DFT results

Within DFT-r2SCAN, H trapped at a vacancy in V (Im-3m) (H next to 5 V) (remark: run without spin, though r2SCAN would give the crystal moments; rough, from a coarse k-mesh) is found to have an Ω_rel of -4.7 Å^3.

Within DD-r2SCAN, a pair made of a Si self-interstitial and substitutional In in diamond cubic elemental silicon (most stable geometry for each charge state) is found to have an Ω_rel at q = 0 of 20.3 Å^3, a min. slope of formation energy vs. (001) biaxial tensile strain across orientational variants of the defect, charge 0 of -164 meV/%, a largest (most positive or least negative) strain derivative of the formation energy among defect orientations, (001) biaxial tension, q = 0 of -147 meV/%, a minimum ∂E_form/∂ε over orientations, uniaxial tension along [110] with lateral relaxation, charge state 0 of -102 meV/% and a rate of change of the formation energy with uniaxial-stress tensile strain along [110], q = 0, highest value over orientations of -44 meV/%.